Calculations on CuGaF6 (space group R-3, no. 148) (at 300 K) with r2SCAN meta-GGA yield a frequency below which heat is carried in 100 nm grains (50%) of 97 cm-1 and a frequency below which heat is carried in 100 nm grains (90%) of 214 cm-1.

Calculations on RbFeS2 (space group C2/c) (at 600 K) with r²SCAN+rVV10 yield a frequency below which heat is carried in 100 nm grains (50%) of 62 cm-1 and a frequency below which heat is carried in 100 nm grains (90%) of 216 cm-1.

With r²SCAN+rVV10, we obtain for In(TeO3)Cl (space group P21/c, no. 14) (at 600 K) a frequency below which heat is carried in 100 nm grains (50%) of 47 cm-1 and a frequency below which heat is carried in 100 nm grains (90%) of 184 cm-1.

With r²SCAN+U, we obtain for double perovskite Ca2FeOsO6 (at 600 K) a frequency below which heat is carried in 100 nm grains (50%) of 81 cm-1 and a frequency below which heat is carried in 100 nm grains (90%) of 233 cm-1.

With r²SCAN+U, we obtain for Fe12O13 (space group P1, no. 1) (at 600 K) a frequency below which heat is carried in 100 nm grains (50%) of 72 cm-1 and a frequency below which heat is carried in 100 nm grains (90%) of 183 cm-1.

With r²SCAN+rVV10, we obtain for CdGaSbSe (space group R3m, no. 160) (at 300 K) a frequency below which heat is carried in 100 nm grains (50%) of 52 cm-1 and a frequency below which heat is carried in 100 nm grains (90%) of 100 cm-1.

Calculations on LaY2ScSe6 (space group R3, no. 146) (at 300 K) with r²SCAN+rVV10 yield a frequency below which heat is carried in 100 nm grains (50%) of 37 cm-1 and a frequency below which heat is carried in 100 nm grains (90%) of 137 cm-1.

With r2SCAN meta-GGA, we obtain for SrTb2S4 (space group Pnma, no. 62) (at 600 K) a frequency below which heat is carried in 100 nm grains (50%) of 49 cm-1 and a frequency below which heat is carried in 100 nm grains (90%) of 115 cm-1.

Calculations on ZnBeSi2N4 (space group I-4) (at 600 K) with r2SCAN meta-GGA yield a frequency below which heat is carried in 100 nm grains (50%) of 153 cm-1 and a frequency below which heat is carried in 100 nm grains (90%) of 470 cm-1.

With r2SCAN meta-GGA, we obtain for Ag2CdO4 (space group I41/amd, no. 141) (at 600 K) a frequency below which heat is carried in 100 nm grains (50%) of 103 cm-1 and a frequency below which heat is carried in 100 nm grains (90%) of 235 cm-1.

Calculations on Mn2ScInO6 (space group R3, no. 146) (at 300 K) with r²SCAN+U yield a frequency below which heat is carried in 100 nm grains (50%) of 91 cm-1 and a frequency below which heat is carried in 100 nm grains (90%) of 212 cm-1.

Calculations on FrLaF4 (space group Pnma, no. 62) (at 300 K) with r2SCAN meta-GGA yield a frequency below which heat is carried in 100 nm grains (50%) of 45 cm-1 and a frequency below which heat is carried in 100 nm grains (90%) of 140 cm-1.